Computed values

## YAgGa intermetallic (C2/m, no. 12)
AM05 results
density of states within about 0.2 eV of the Fermi level: 0.511 states/eV per atom

## AgZn5 intermetallic (P-62m, no. 189)
HSE06 results
density of states within about 0.2 eV of the Fermi level: 0.136 states/eV per atom